Simulation summary

* Th2Se3S in Pmn21, orthorhombic: r²SCAN+rVV10 net spin moment 0.00 μB/atom
* ReSiO4 in Cmcm, orthorhombic: r²SCAN E_form -2.05 eV/atom